Simulation summary

1. Tb₂SiCl₂ (P3̄m1, No. 164), oxygen atom occupying a chlorine lattice site (OCl): HSE (remark: 4f levels left out) (0/-) thermodynamic transition level above the valence band edge 0.03 eV, (0/-) thermodynamic transition level below the conduction band edge 0.16 eV
2. rhombohedral BiI3 (R-3), Ni on Bi's site: HSE (+/0) thermodynamic transition level above the valence band edge 0.05 eV, (+/0) thermodynamic transition level below the conduction band edge 3.04 eV, (0/-) thermodynamic transition level above the valence band edge 0.35 eV, (0/-) thermodynamic transition level below the conduction band edge 2.73 eV, (-/2-) thermodynamic transition level above the valence band edge 2.77 eV, (-/2-) thermodynamic transition level below the conduction band edge 0.31 eV